- trigonal As2LaNa3(0001) (P-3m1): r²SCAN surface energy per unit area 0.38 J/m2
- cubic AlMo2Re(311) (Fm-3m): r²SCAN surface energy per unit area 2.58 J/m2
- monoclinic LaMgO6SbSr(001) (Pc): r²SCAN (remark: may be polar) surface energy per unit area 1.56 J/m2
- orthorhombic Al2Fe3Si4(011) (Cmcm), nonmagnetic calculation: r²SCAN surface energy per unit area 2.02 J/m2
- Li2MgGeSe4 (I-42m), (101) surface: r2SCAN+rVV10 surface energy per unit area 0.56 J/m2
- tetragonal Pt8V(211) (I4/mmm): GGA-PBEsol surface energy per unit area 2.33 J/m2
- Ba2AgSb (Fm-3m), (111) surface: r2SCAN+rVV10 surface energy per unit area 0.58 J/m2
- LiNbO3-type magnesium titanate(11-23) (R3c): r²SCAN surface energy per unit area 1.74 J/m2
- Sr2ScNbO6 (P21/c), (100) surface: r²SCAN surface energy per unit area 1.32 J/m2
- cubic BaGeNaO6Ta(110) (F-43m): r²SCAN surface energy per unit area 1.11 J/m2
- rhombohedral Re5W3Zr4(01-12) (R-3m): r²SCAN surface energy per unit area 3.09 J/m2
- hexagonal Sb2Te(0001): r2SCAN+D4 surface energy per unit area 0.17 J/m2
- orthorhombic Fe4Si2Zr(010) (Pnnm): r²SCAN surface energy per unit area 2.31 J/m2
- tetragonal O5SeTi(111) (P4/n): r2SCAN+U+rVV10 surface energy per unit area 0.72 J/m2
- tetragonal CdLi2SiTe4(211) (I-4): r2SCAN+rVV10 surface energy per unit area 0.46 J/m2
- monoclinic Al23GdGeO48Si5(001) (Pm): r²SCAN (remark: may be polar) surface energy per unit area 1.18 J/m2
- tetragonal Ir4Sn5(112) (P-4c2): r²SCAN surface energy per unit area 1.35 J/m2
- NiAs-type platinum monobismuthide(10-10) (P6_3/mmc): r²SCAN surface energy per unit area 0.64 J/m2
- tetragonal GaKSe2(100) (I4/mcm): r2SCAN+rVV10 surface energy per unit area 0.37 J/m2
- orthorhombic Al3FeSi2(010) (Pbcn), nonmagnetic calculation: r²SCAN surface energy per unit area 1.50 J/m2
- tetragonal LaMgO4Y(105) (I4mm): r²SCAN surface energy per unit area 1.02 J/m2
- triclinic AsGe16MoSi31Sn15(001) (P1): r²SCAN surface energy per unit area 1.01 J/m2
- cubic CaGe3Ru(211) (Pm-3n): r²SCAN surface energy per unit area 1.18 J/m2
- orthorhombic Au3Cu7Pt2Y(011) (Imm2): r²SCAN surface energy per unit area 1.32 J/m2
- trigonal Ba4CrMn4O32S7(10-11) (P3): r2SCAN+U surface energy per unit area 0.45 J/m2
- monoclinic HfMo7(10-1) (C2/m): r²SCAN surface energy per unit area 2.83 J/m2
- orthorhombic Mg2Zn(130) (Ibam): r²SCAN surface energy per unit area 0.87 J/m2
- Zr3FeAl5 (P-3m1), (10-12) surface: r²SCAN surface energy per unit area 1.95 J/m2
- tetragonal LuNi8Pd10ScTi4(100) (P4/mmm), nonmagnetic calculation: r²SCAN surface energy per unit area 2.16 J/m2
- monoclinic F16HgO16P8TcTl6(21-1) (C2/m): r2SCAN+rVV10 (remark: perhaps lowered by a distortion) surface energy per unit area 0.25 J/m2
- trigonal CZr3(01-12) (P-3m1): r2SCAN+rVV10 surface energy per unit area 1.80 J/m2
- KScGeO4 (Pnma), (100) surface: r2SCAN+rVV10 surface energy per unit area 0.43 J/m2